Simulation summary

## hexagonal Hf$_2$GaN (No. 194)
PET-OMat-S (machine-learned potential) results
Voigt–Reuss–Hill shear modulus: 94.40 GPa
VRH-averaged elastic modulus E: 235.4 GPa
C11: 272.4 GPa
C12: 84.91 GPa
C13: 107.8 GPa
C33: 247.4 GPa

## ZrIr2Ga (P4/mmm)
MACE-MPA-0 (machine-learned potential) results
Voigt–Reuss–Hill shear modulus: 75.34 GPa
VRH-averaged elastic modulus E: 201.0 GPa
C11: 303.5 GPa
C12: 165.5 GPa
C13: 164.2 GPa
C33: 236.8 GPa

## tetragonal TaRu$_2$Co (No. 123)
PET-OMat-S (machine-learned potential) results
Voigt–Reuss–Hill shear modulus: 108.8 GPa
VRH-averaged elastic modulus E: 284.1 GPa
C11: 336.3 GPa
C12: 179.9 GPa
C13: 209.9 GPa
C33: 325.7 GPa

## rhombohedral Cd$_3$Zn$_4$Se$_7$ (No. 160)
SevenNet-l3i5 (machine-learned potential) results
Voigt–Reuss–Hill shear modulus: 17.06 GPa
VRH-averaged elastic modulus E: 45.93 GPa
C11: 74.65 GPa
C12: 36.44 GPa
C13: 33.87 GPa
C33: 90.58 GPa

## cubic InYAuAg (No. 216)
PET-OMAD-S (machine-learned potential) results
Voigt–Reuss–Hill shear modulus: 25.15 GPa
VRH-averaged elastic modulus E: 69.10 GPa
C11: 108.3 GPa
C12: 82.86 GPa
C44: 39.53 GPa
polycrystalline Poisson's ratio ν (Hill average): 0.374

## cubic Cd$_3$Sn (No. 221)
HISS results
Voigt–Reuss–Hill shear modulus: 6.18 GPa
VRH-averaged elastic modulus E: 17.83 GPa
C11: 77.16 GPa
C12: 40.71 GPa
C13: 43.56 GPa
C33: 66.76 GPa

## tetragonal TaCuZn$_2$ (No. 99)
PET-OMat-S (machine-learned potential) results
Voigt–Reuss–Hill shear modulus: 56.76 GPa
VRH-averaged elastic modulus E: 147.1 GPa
C11: 187.1 GPa
C12: 89.40 GPa
C13: 97.23 GPa
C33: 145.5 GPa

## orthorhombic Ba$_2$Sr$_2$SSe$_3$ (No. 47)
PET-MAD-S 1.6 (machine-learned potential) results
Voigt–Reuss–Hill shear modulus: 27.64 GPa
VRH-averaged elastic modulus E: 68.28 GPa
max. Γ phonon freq. (computed cell): 216.6 1/cm
energy relative to the composition-weighted average of Ba$_4$SSe$_3$ and Sr$_4$SSe$_3$ in their Pmmm forms: 26.01 meV per atom
polycrystalline Poisson's ratio ν (Hill average): 0.235
v$_L$ (polycrystal): 4.199 km/s

## rhombohedral CoCuAl$_4$ (No. 166)
MACE-MPA-0 (machine-learned potential) results
Voigt–Reuss–Hill shear modulus: 41.99 GPa
VRH-averaged elastic modulus E: 110.2 GPa
C11: 159.1 GPa
C12: 68.03 GPa
C13: 63.28 GPa
C33: 171.7 GPa

## tetragonal Ti$_6$Ga$_2$N (No. 139)
MACE-MPA-0 (machine-learned potential) results
remark: doubtful
Voigt–Reuss–Hill shear modulus: 52.10 GPa
VRH-averaged elastic modulus E: 138.7 GPa
C11: 163.3 GPa
C12: 123.7 GPa
C44: 97.16 GPa
polycrystalline Poisson's ratio ν (Hill average): 0.331

## tetragonal NbRh$_2$Cu (No. 123)
PET-OMat-S (machine-learned potential) results
Voigt–Reuss–Hill shear modulus: 97.09 GPa
VRH-averaged elastic modulus E: 252.8 GPa
C11: 304.3 GPa
C12: 156.3 GPa
C13: 164.2 GPa
C33: 341.3 GPa

## tetragonal V$_3$PdCu (No. 107)
PET-OMat-S (machine-learned potential) results
Voigt–Reuss–Hill shear modulus: 49.75 GPa
VRH-averaged elastic modulus E: 136.4 GPa
C11: 229.1 GPa
C12: 157.5 GPa
C13: 144.0 GPa
C33: 234.9 GPa

## monoclinic MgZnSn$_2$As$_4$ (No. 7)
PET-OMat-S (machine-learned potential) results
Voigt–Reuss–Hill shear modulus: 24.86 GPa
VRH-averaged elastic modulus E: 63.62 GPa
polycrystalline Poisson's ratio ν (Hill average): 0.280
v$_L$ (polycrystal): 4.146 km/s
shear sound speed (polycrystalline): 2.293 km/s
Debye temperature derived from elastic moduli: 251.9 K

## monoclinic NiAg$_2$Cu$_3$ (No. 10)
SevenNet-l3i5 (machine-learned potential) results
Voigt–Reuss–Hill shear modulus: 35.65 GPa
VRH-averaged elastic modulus E: 97.75 GPa
polycrystalline Poisson's ratio ν (Hill average): 0.371
v$_L$ (polycrystal): 4.323 km/s
shear sound speed (polycrystalline): 1.958 km/s
Debye temperature derived from elastic moduli: 273.8 K

## rhombohedral YInSSe (No. 160)
MACE-MPA-0 (machine-learned potential) results
Voigt–Reuss–Hill shear modulus: 9.62 GPa
VRH-averaged elastic modulus E: 25.09 GPa
C11: 66.01 GPa
C12: 19.22 GPa
C13: 9.89 GPa
C33: 19.42 GPa

## tetragonal SrMgAg$_5$ (No. 119)
PBEsol results
Voigt–Reuss–Hill shear modulus: 25.39 GPa
VRH-averaged elastic modulus E: 68.12 GPa
C11: 103.9 GPa
C12: 67.69 GPa
C13: 42.91 GPa
C33: 129.6 GPa